Computed values

* Mg₅ZnSn₄ in P4/mmm, no. 123: r2SCAN meta-GGA interband ε2 (3 eV) 10, interband ε2 (5 eV) 1.5
* Y₆SnAs₂Te₃ in C2/m, no. 12: r2SCAN+rVV10 interband ε2 (3 eV) 7.8, interband ε2 (5 eV) 9.7